Simulation summary

Task: estimate the r²SCAN+rVV10 result for the RbW3Te3 (11-20) surface (space group P6_3/m).
Answer: vacuum work function 3.56 eV